* cubic PdAl in Pm-3m, #221, cell parameters taken from PdCu: rSCAN calculated energy gap 0.00 eV
* In4Ga3AlSb8 in P-4m2: AK13 directionally averaged hole effective mass (harmonic mean) 0.090 m0
* trigonal Ca<sub>3</sub>Mg<sub>2</sub>Cu<sub>2</sub>As<sub>4</sub> in P-3m1, #164: HLE17 conduction-band effective mass 0.44 m0
* CrB-type MoB, biaxially strained by -0.5% in the (010) plane: HSE06 (remark: without LO-TO splitting) highest-frequency Γ mode without LO–TO splitting 712 1/cm
* tetragonal Au<sub>2</sub>AgZn in P4/mmm, #123: r2SCAN cell length a 3.022 Å, lattice parameter c 7.233 Å, crystallographic density D<sub>x</sub> 14.26 g cm⁻³, average nearest-neighbour interatomic distance 2.748 Å
* orthorhombic K<sub>3</sub>NaAg<sub>2</sub>Te<sub>3</sub> in Amm2, #38: HSE06 calculated energy gap 1.10 eV
* hexagonal Mn<sub>3</sub>Pb in P6<sub>3</sub>/mmc, #194: r²SCAN+rVV10 volume per atom 17.7 Å³ per atom
* orthorhombic Ta<sub>5</sub>Al in Cmmm, #65: r2SCAN (remark: without LO-TO splitting) highest-frequency Γ mode without LO–TO splitting 302 1/cm
* tetragonal In<sub>2</sub>GaP<sub>3</sub> in I-4m2, #119, biaxially strained by -1.5% in the (001) plane: vdW-DF2 volume per atom 26.4 Å³ per atom
* tetragonal TaZr<sub>4</sub>TiN<sub>6</sub> in P4mm, #99: PET-OMat-S (machine-learned potential) (remark: without LO-TO splitting) highest-frequency Γ mode without LO–TO splitting 616 1/cm
* tetragonal NiPdSn in I4/mmm, #139: PBEsol (remark: doubtful: the cell is unstable against strain in DFT) elastic constant C<sub>11</sub> 183.8 GPa, elastic constant C<sub>12</sub> 132.7 GPa, elastic constant C<sub>13</sub> 115.5 GPa, elastic constant C<sub>33</sub> 239.0 GPa, elastic constant C<sub>44</sub> -16.38 GPa
* monoclinic AgGaSe<sub>2</sub>O<sub>8</sub> in C2/m, #12: WC calculated direct gap E<sub>g</sub>,dir 1.411 eV